First-principles data

ZnCdSeTe [Pmm2] | r2SCAN+D3(BJ) | calculated lowest direct bandgap 0.831 eV
SnCoNb [F-43m], (001) plane strained biaxially by -0.75% | GGA-PBEsol (remark: without LO-TO splitting) | top zone-centre optical mode 264 cm-1